## AlTiN₂ in I4₁/amd, #141, vacancy-assisted Ga migration, ordered alloy, substitutional on the N site, paired with a N vacancy
DFT-r2SCAN results
QB(Ga, TS) from Bader charge analysis: -0.98 e
magnetic moment of Ga at the transition state: 0 μB
relaxation volume at the saddle point: 20.4 Å³
shortest Ga-N interatomic distance at the saddle point: 1.83 Å
shortest Ga-Ti interatomic distance at the saddle point: 2.26 Å
shortest Ga-Al interatomic distance at the saddle point: 2.29 Å

## the gas-phase dissociative ionization e⁻ + AsH(NEtMe)2 → As(NEtMe)2⁺ + H + 2 e⁻
r2SCAN-D4//ωB97X-D3(BJ) results
remark: not checked against measurements
thermochemical threshold at 0 K: 8.40 eV

## non-crystalline In-Zn oxide of metal composition In:Zn = 1:5, O atom (bonded to 4 Zn; 3.71 Å from the defect) at an O vacancy (charge +2; the missing O was bonded to 2 In and 2 Zn; nearest metals Zn at 2.0 Å, In at 2.4 Å, Zn at 2.6 Å, In at 2.9 Å and Zn at 3.3 Å)
DFT-r2SCAN results
remark: such values missed their lab check; a learned potential made the glass
¹⁷O C_Q: -2.32 MHz
EFG asymmetry parameter η: 0.53

## zirconium disilicide in Cmcm, #63, free-standing 1.73 nm thick (010) film, 11-atomic-layer slab, Si-terminated on both sides, unrelaxed spacing of 2.14 Å to the subsurface Zr layer
RPBE on rescaled r2SCAN geometries results
remark: not checked against measurements
energy per atom relative to the bulk crystal at 0 K (excess atoms referenced to diamond-structure Si): 0.214 eV per atom
nominal-area surface energy γ (0 K, excess atoms at the chemical potential of bulk Si in the diamond structure): 1.75 J/m²

## β-gallia, Zn_{Ga}-Zr_{Ga} pair, charge +1, spin 1/2, on the Ga site with 4 O at a mean 1.84 Å and the Ga site with 6 O at a mean 2.00 Å, about C1 symmetry, nucleus: Ga with 4 O at 1.81 to 1.90 Å, 1.9 Å from the atom with the most spin
DD-PBE0 on HSE06 geometries results
remark: the isotropic part lacks core polarization
isotropic hf interaction constant a of ⁶⁹Ga: -61.5 MHz
dipolar hyperfine coupling T(⁶⁹Ga) (A∥ = A_iso + 2T): -0.92 MHz

## non-crystalline In-Zn oxide of metal composition In:Zn = 5:1, In atom (bonded to 6 O; to 7 O without the defect; 3.68 Å from the defect) at an O vacancy (charge +2; the missing O was bonded to 1 In and 2 Zn; nearest metals In at 2.2 Å, Zn at 2.3 Å, Zn at 2.5 Å, In at 3.2 Å and In at 3.7 Å)
LAK on r2SCAN geometries results
remark: such values missed their lab check, which had only other elements; a learned potential made the glass; the sign means little, as η is near 1
¹¹⁵In quadrupole coupling C_Q (eQV_zz/h): -263 MHz

## gallium antimonide in F4̄3m, #216, B on Ga's site at the Sb core of the 30° Shockley partial, Burgers vector 1/6⟨112⟩, line along ⟨110⟩, glide plane (111), core structure: glide set, with its core atoms paired along the line, one defect per 17.3 Å of line
DFT-r2SCAN results
remark: this method missed its lab check in Si
binding energy to the dislocation (positive = attractive) at a Fermi level 0.09 eV above the VBM: 0.25 eV
binding energy to the dislocation (positive = attractive) at a Fermi level 0.36 eV above the VBM: 0.25 eV

## cubic boron arsenide in F4̄3m, #216, C_{As}-V_{B} pair, defect charge -1, point group C3v
DFT-r2SCAN results
remark: the ground state's spin is unsure; another spin is lower in r2SCAN
⟨d(C–B)⟩ (defect C, 3 neighbors, 64-site cell, 1 k-point): 1.633 Å
total magnetic moment (spin contribution): 3 μB

## (0001)-oriented β-Si₃N₄ with 6.0 NH₂ and 6.0 NH surface species per nm², band of the rock of NH2 bonded to Si (mixed with the motion of the slab's own bonds; 7 modes per cell) at the reacting site before the step N-H* + HfI4 → N-HfI3* + HI, slab model with a cell area of 1.5 nm²
DFT-PBEsol results
remark: such values missed their lab check in r2SCAN+rVV10
ω_harm (intensity-weighted mean): 877 cm^-1

## clean amorphous HfO₂ after addition of HF at 2.5 nm⁻², recoil ejection of OH from the surface, entire OH fragment knocked perpendicularly away from the surface, initially held by 3 O–Hf bonds with its O atom 1.76 Å lower than the highest atom, lateral cell area 1.19 nm², 0 K
r2SCAN+rVV10 on r2SCAN geometries results
remark: not checked against measurements; a learned potential made the glass
E_removal (neutral OH to infinite separation, unrelaxed): 6.44 eV

## interstitial Si near the interface of SiO2 on Si3N4, 2.3 Å into the amorphous Si3N4 from interface 1, bonded to 2 N at charge +2, bonded to 1 N + 3 Si at charge -2, Fermi level at the VBM of amorphous Si3N4, against Si
DFT-HSE06 results
remark: one site in one model; its rebonding leaves an atom further out short of a bond; not checked against measurements
formation energy for a defect charge of +1: 0.04 eV

## ordered Mg₀.₅Zn₀.₅Se in P4̄m2, #115, Fe_{Mg}, ordered phase of the alloy
r2SCAN+rVV10 results
iron Bader net charge at a total defect charge of +1: 1.14 e
iron Bader net charge at a total defect charge of 0: 0.98 e
iron Bader net charge at a total defect charge of -1: 0.63 e

## otherwise clean InAs(110), reaction PH3(g) + CH3* → PH2* + CH4(g) (exchange with a surface group; the molecule's H atom bonds to the surface group's C atom, and the rest of the molecule stays on the surface) at a surface In atom, a neighbouring As bears H, 1.57 nm² cell
HSE06-D3(BJ)//r2SCAN+rVV10 results
remark: not checked against measurements
energy of adsorption before reaction, with negative values for bound states: -0.90 eV
reaction energy ΔE, separated reactants → separated products: -0.99 eV
pre-desorption reaction energy, from separated reactants to adsorbed products: -1.27 eV
ΔE_des of the gaseous product: 0.28 eV

## deposition of molybdenum on Mo(321) by thermal ALD cycles of MoO₂(CH3COCHCOCH3)2/SiH₄, doses: 10 Pa for 2 s then 100 Pa for 10 s, with 5 s purges, acac: acetylacetonate
a mean-field microkinetic model on rev-vdW-DF2 (worse than guessing on published processes) results
remark: this model missed its lab check; every site acts as a step edge in the model; the precursor already loosens a ligand as it lands; the model has no sink for the precursor's carbon, so any that stays limits growth; saturation is unsure, as dense layers rebuild the surface; no growth of Mo, with solid SiO2 favoured; that may be false, as this functional puts deposition too far uphill
net Mo GPC at 100 °C: 0.00 atoms/nm²

## non-crystalline Ga-Zn oxide of metal composition Ga:Zn = 1:1, Ga atom (bonded to 4 O; 2.82 Å from the defect) at interstitial H (charge -1; as H on metal; nearest metals Ga at 1.6 Å, Ga at 2.5 Å, Zn at 2.7 Å, Ga at 2.8 Å and Zn at 3.0 Å)
HSE06 on r2SCAN geometries results
remark: such values missed their lab check; a learned potential made the glass; usually not the lowest form at this charge; includes a lasting rearrangement of the glass
⁷¹Ga quadrupole coupling constant (C_Q): -36.8 MHz

## NH₃ + F → NH₂ + HF reaction with all species adsorbed on Rh(100)
optB88-vdW//rev-vdW-DF2 results
remark: not checked against measurements
energy of reaction with all species adsorbed separately: 0.33 eV

## unpassivated GaN(101̄0) surface, etch step CCl4(g) → CCl3 (on 2 Ga) + Cl (on 1 Ga), where the CCl3 is held only through its Cl, with no bond from its C to the surface (CCl4 breaking its C-Cl bond), lateral cell size: 0.99 nm²
transition-state theory on RPBE//r2SCAN+rVV10 results
remark: not checked against measurements; a structure isn't fully relaxed; the path was followed in a higher electronic state
log10 reaction rate (s⁻¹ per free site, from gas, 1 Torr, 250 °C): -4.3
log10 reaction rate (s⁻¹ per free site, from gas, 1 Torr, 600 °C): -1.6

## c-SrTiO₃:Ce (Pm-3m) with Ce_Ti on 12.5% of Ti sites, 2.1×10²¹ cm⁻³, periodic dopants in the neutral charge state, lattice vectors of the r2SCAN-relaxed undoped host, spin-orbit effects omitted
TASK on r2SCAN geometries results
remark: not checked against measurements; forms that distort the whole host were lower
dopant scattering strength for electrons 0.09 eV from the band edge at scattering vector 0.80 Å⁻¹, as rms matrix element times cell volume: 140 eV Å³

## non-crystalline In-Ga oxide of metal composition In:Ga = 3:1, O atom (bonded to 3 In; to 4 In without the defect; 3.42 Å from the defect) at interstitial H (charge +1; as a hydroxyl; nearest metals In at 2.4 Å, In at 2.6 Å, Ga at 2.8 Å, In at 2.8 Å and In at 3.0 Å)
LAK on r2SCAN geometries results
remark: such values missed their lab check; a learned potential made the glass; includes a lasting rearrangement of the glass
¹⁷O C_Q: 4.25 MHz

## CCHCHC(a) → 2 CHC(a) over Ir(100)
rev-vdW-DF2 results
remark: not checked against measurements
energy of reaction with all species adsorbed separately: -0.29 eV

## one W atom on free-standing pristine monolayer 1T-PtS2
RPBE on r2SCAN+rVV10 geometries results
remark: not checked against measurements; assumes that the spin changes freely; at its deepest site the atom has taken the place of one Pt, which it pushed off
energy barrier for passing through the monolayer from its lowest-energy site: 2.01 eV

## non-crystalline In–Ga–Zn oxide with [In]:[Ga]:[Zn] = 2:1:2, O atom (bonded to 1 In, 1 Ga and 1 Zn; to 2 In and 2 Zn without the defect; 2.87 Å from the defect) at interstitial H (charge -1; as a hydroxyl; nearest metals Zn at 2.6 Å, Zn at 2.7 Å, In at 2.7 Å, Ga at 3.0 Å and Zn at 3.2 Å)
DFT-r2SCAN results
remark: such values missed their lab check; a learned potential made the glass; it may ionize in a larger cell; metals trap two of the electrons, and in HSE06 such forms are almost never as stable as charge +1; includes a lasting rearrangement of the glass
¹⁷O C_Q: 4.50 MHz
EFG asymmetry parameter η: 0.46

## a regular Al-O bond near the interface of Al2O3 on As-terminated In0.5Ga0.5As(001), 1.0 Å into the amorphous Al2O3 from interface 1, the upper As-terminated (001) face of In0.5Ga0.5As against Al2O3, total charge 0, reaction: Al-O + NH3 → Al-NH2 + H-O
RPBE results
remark: one path at one site in one model; the bonds that change differ from those named; an end point may not be fully relaxed; not checked against measurements
forward barrier height: 2.79 eV

## bare Ru(0001), band of the skeletal bend at N bonded to two C and two Ru (mixed with the rock of CH3 bonded to N; symmetric Ru-N stretch of N bonded to two C and two Ru; the higher in wavenumber of 2 such; one mode per cell) at the reacting site after the step SiMe3* → SiMe2* + Me* (earlier: SiMe3(NMe2) dissociates at its bond to NMe2), 1.0 nm² cell
DFT-PBEsol results
remark: such values missed their lab check in r2SCAN+rVV10; the product may have lower forms
harmonic frequency: 504 cm^-1

## hydroxylated alpha-Al₂O₃ (0001) carrying 15.3 × 10¹⁴ bridging OH/cm², band of the O-H stretch of weakly hydrogen-bonded OH bonded to two Al (the lower in wavenumber of 2 such; one mode per cell) at the reacting site before the step O-SiMe3* + TiCl4 → O-TiCl3* + SiMe3Cl (earlier: SiMe3(NMe2) binds at O-H and loses NMe2 as HNMe2), slab model with a cell area of 1.4 nm²
rev-vdW-DF2 results
remark: such values missed their lab check in r2SCAN+rVV10
harmonic frequency: 3719 cm^-1

## non-crystalline In-Zn oxide of metal composition In:Zn = 2:1, O atom (bonded to 2 In and 2 Zn; to 1 In and 3 Zn without the defect; 3.99 Å from the defect) at interstitial H (charge +1; as a hydroxyl; nearest metals In at 2.6 Å, In at 2.6 Å, In at 2.9 Å, In at 3.4 Å and In at 3.5 Å)
DFT-r2SCAN results
remark: not checked against measurements; a learned potential made the glass; without the cell's charged background, about 0.2 eV higher per unit of positive charge; with the core hole its sign may differ
O 1s binding energy shift in the initial-state approximation, relative to the O mean in the pristine film: -0.26 eV
ΔEB(O 1s, initial state) with respect to the same site in the defect-free cell: 0.18 eV

## Sc(acac)3 adsorbed on Al/Sc-terminated Al3Sc(111) precovered with 4.9 CH3 per nm², 2.03 nm² cell, acac: acetylacetonate
rev-vdW-DF2 results
longest C-O bond length in the adsorbate: 1.51 Å

## cluster of 3 rhodium atoms on an octahedrally coordinated (1T) PtSe₂ monolayer, putative global minimum, unreacted with the surface
DFT-PBEsol results
remark: the same calculation in r2SCAN+rVV10 missed its lab check; rests on an intact structure that is metastable against reacting with the surface; the flat form isn't level
binding energy per atom relative to isolated adatoms (positive = bound): 0.37 eV

## amorphous-phase ZrSiO₄, one Ne atom
transition-state theory on rev-vdW-DF2 on r2SCAN+rVV10 geometries results
remark: not checked against measurements; a learned potential made the glass; uncertain by an order of magnitude or more; a real film may be far more permeable
decadic logarithm of the gas permeability coefficient in mol/(m s Pa), low-concentration limit, 25 °C, median of 5 model cells: -37.8
decadic logarithm of the gas permeability coefficient in mol/(m s Pa), low-concentration limit, 200 °C, median of 5 model cells: -28.9
decadic logarithm of the gas permeability coefficient in mol/(m s Pa), low-concentration limit, 400 °C, median of 5 model cells: -24.4
decadic logarithm of the gas permeability coefficient in mol/(m s Pa), low-concentration limit, 900 °C, median of 5 model cells: -19.8

## ordered Ga₀.₇₅Al₀.₂₅P in P4̄3m, #215, Tiᵢ, ordered phase of the alloy
r2SCAN with HSE06 band edges results
remark: a lower state may be missing; less sure for a partly filled d or f shell; a charge may not be stable
E(0/-1) - E_VBM: 2.28 eV
E_CBM - E(0/-1): 0.00 eV

## 3-atom zinc cluster on the (111) surface of copper, lowest-energy 2D structure, lying flat
r2SCAN+rVV10 results
d_min(Zn-Zn) in the cluster: 2.59 Å
distance to the nearest surface Cu atom: 2.43 Å
Q_Bader of the cluster: 0.38 e
Hirshfeld net spin population N↑ − N↓ of the cluster: 0.0 μB
cluster–support adhesion energy, E_adh (gas-phase cluster fixed in the adsorbed geometry as reference, positive for binding): 4.39 eV

## a single V adatom on θ-TaN(0001), with a full layer of NH in the places of the next N
r2SCAN+rVV10 results
remark: this method missed its lab check on metal adatoms; the program warned about an electronic state; the slab's magnetism may be an artefact; an idealized termination
adatom adsorption energy, E_ads = E(slab+atom) − E(slab) − E(atom): -4.222 eV